Computed values

r2SCAN predicts that monoclinic V₃SnO₈ (P2, no. 3) ((100) biaxial strain, ε = +0.75%) has a longest V–X distance (X = first-shell neighbor) of 2.098 Å and an ε_zz (z normal to the (100) plane) of -0.816 %.
r2SCAN predicts that triclinic V₂WSiGe₅ (P1, no. 1) has a longest V–X distance (X = first-shell neighbor) of 2.789 Å.
r2SCAN predicts that B19 VPt (Pmma) (at 5 GPa) has a longest V–X distance (X = first-shell neighbor) of 2.765 Å and a relative change in volume ΔV/V_0 of -1.829 %.
r2SCAN gives monoclinic V₂Ti₃Si₄ (P2₁/c, no. 14) ((001) biaxial strain, ε = +0.75%) a longest V–X distance (X = first-shell neighbor) of 2.699 Å and an ε_zz (z normal to the (001) plane) of -0.346 %.
r2SCAN+D3(BJ) gives monoclinic PtV₂S₆ (C2/m, no. 12) (-1% [010] uniaxial strain) a longest V–X distance (X = first-shell neighbor) of 2.479 Å and an average transverse strain of 0.187 %.
PBEsol gives orthorhombic CrV₂CN₂ (Fmmm, no. 69) ((001) biaxial strain, ε = +1%) a longest V–X distance (X = first-shell neighbor) of 2.177 Å and an ε_zz (z normal to the (001) plane) of -0.504 %.
r2SCAN predicts that HfTi2VO8 (C222) (+1.6% biaxial strain in the (100) plane) has a longest V–X distance (X = first-shell neighbor) of 1.982 Å and an ε_zz (z normal to the (100) plane) of -1.828 %.
r2SCAN predicts that monoclinic VAg₅ (P2/m, no. 10) (P = 3 GPa) has a longest V–X distance (X = first-shell neighbor) of 2.881 Å and a relative change in volume ΔV/V_0 of -2.668 %.